{"formula": "VSe2", "case": "nanosheet", "xc": "WC", "remark": "doubtful: the average over energy may be far from the value at the Fermi level itself, and can even change the other way", "spin polarisation in the vicinity of the Fermi level [%]": 2.06}